First-principles data

unsupported (0001)-oriented slab of 6 cation layers from the P-3m1 hexagonal polymorph of La2O3, indexed on a 3.9 × 3.9 × 6.1 Å cell, 2×2 cell, bare, doped with 1 Hf for La and 1 N for O per 53 Å² cell, dopants in the outermost cation layer by r²SCAN+rVV10 (remark: this method missed its lab check; includes a lasting rearrangement of the host) -> segregation energy from the film's middle (negative if favorable) -0.554 eV per Hf